Computed values

elemental silver [Fm-3m, no. 225]; LDA; mean density of states in a window of roughly ±0.2 eV centred on E_F 0.255 states/eV per atom; average electron speed at the Fermi level 14.39 10⁵ m/s; arithmetic mean of the Voigt and Reuss shear moduli 38.73 GPa; modulus of elasticity (Hill average) 106.3 GPa; stiffness matrix element C11 166.3 GPa; stiffness matrix element C12 125.1 GPa [experiment: shear modulus = 27 GPa, Young's modulus = 78 GPa, C11 = 124 GPa (A1, single crystal, 298 K, adiabatic), C12 = 89.7 GPa (single crystal, 293 K, isothermal)]
CaF2-type PtGa₂; r2SCAN; mean density of states in a window of roughly ±0.2 eV centred on E_F 0.352 states/eV per atom; average electron speed at the Fermi level 11.40 10⁵ m/s; arithmetic mean of the Voigt and Reuss shear moduli 23.27 GPa; modulus of elasticity (Hill average) 65.96 GPa; stiffness matrix element C11 153.8 GPa; stiffness matrix element C12 122.7 GPa
Nb3TaN4 [P-6m2], on the lattice of Nb3VN4; LDA; mean density of states in a window of roughly ±0.2 eV centred on E_F 0.186 states/eV per atom
β-molybdenum diboride [R-3m, no. 166]; rev-vdW-DF2; mean density of states in a window of roughly ±0.2 eV centred on E_F 0.312 states/eV per atom
hcp Cd [P63/mmc]; PBE; mean density of states in a window of roughly ±0.2 eV centred on E_F 0.268 states/eV per atom; average electron speed at the Fermi level 12.62 10⁵ m/s; direction-averaged Drude plasma frequency 7.842 eV; in-plane Drude plasma frequency 7.545 eV; ω_p ∥ c 8.403 eV; direction-averaged ρλ 12.06 10⁻¹⁶ Ω m²
Mo3Ag [Pm-3m]; PW91; mean density of states in a window of roughly ±0.2 eV centred on E_F 0.606 states/eV per atom; average electron speed at the Fermi level 6.392 10⁵ m/s
Nb₂AlC MAX phase, +3.6% uniaxial strain along [0001], other dimensions held; LDA; mean density of states in a window of roughly ±0.2 eV centred on E_F 0.416 states/eV per atom
PtSn2 [Fm-3m], on the lattice of PtAl2; optB86b-vdW; mean density of states in a window of roughly ±0.2 eV centred on E_F 0.285 states/eV per atom; average electron speed at the Fermi level 7.823 10⁵ m/s